Computed values

crystal, symmetry, case, theory, result
Rb2PdHg2Cl8, #12, sheared by +0.75% between the [010] and [001] axes, mBEEF, strain energy 0.023 meV atom⁻¹; shear stress 0.029 GPa
zinc-blende GaAs, F-43m, +1.5% uniaxial strain along [001], GFN1-xTB (tight binding), strain energy 0.948 meV atom⁻¹; uniaxial stress (tension positive) 0.849 GPa